Computed values

Crystal  Symmetry  System  Functional  Density of states within about 0.2 eV of the Fermi level [states/eV per atom]
2H-tantalum diselenide  P63/mmc, No. 194  -2% uniaxial strain along [11-20]  optB88-vdW  0.819